Calculated properties

Compound  Theory  Result
Ti<sub>5</sub>Si<sub>3</sub>(10-10)/InF<sub>3</sub>(10-14)  r2SCAN+rVV10  shortest distance across 1.99 Å; interface dipole -3.31 eV
Hf<sub>3</sub>Si<sub>2</sub>(100)/CaO(100)  r2SCAN+rVV10  shortest distance across 2.07 Å; interface dipole 2.41 eV
Pbam Ru5Si3(010) on I41/amd NbBO4(100)  r2SCAN+rVV10  shortest distance across 1.67 Å; interface dipole -0.941 eV
Ta<sub>4</sub>AlC<sub>3</sub>(0001)/hexagonal BN(0001)  r2SCAN+rVV10  shortest distance across 2.24 Å; interface dipole 1.48 eV
Zr<sub>3</sub>Te(110)/BAs(110)  r2SCAN+rVV10  shortest distance across 2.29 Å; interface dipole -1.16 eV
Pd(111)/MgSb<sub>2</sub>O<sub>6</sub>(100), coincidence cell 2  r2SCAN+rVV10  shortest distance across 2.01 Å; interface dipole -1.49 eV
Ru(10-10)/Mg<sub>3</sub>NF<sub>3</sub>(100)  r2SCAN+rVV10  shortest distance across 2.22 Å; interface dipole 1.76 eV
Ag(111)/Rb<sub>2</sub>Te(111)  r2SCAN+rVV10  shortest distance across 2.96 Å; interface dipole 2.99 eV
R-3m PtCoO2(01-12) on F-43m AlSb(110)  r2SCAN+rVV10  shortest distance across 1.83 Å; interface dipole 0.707 eV
trigonal GeO<sub>2</sub>(10-11)/trigonal SiO<sub>2</sub>(10-11), coincidence cell 2  r2SCAN+rVV10  shortest distance across 1.60 Å
LaGa<sub>2</sub>(0001)/LiCl(100)  r2SCAN+rVV10  shortest distance across 3.03 Å; interface dipole 1.98 eV
Ti<sub>2</sub>GaN(0001)/4H SiC(0001)A, coincidence cell 2  r2SCAN+rVV10  shortest distance across 2.19 Å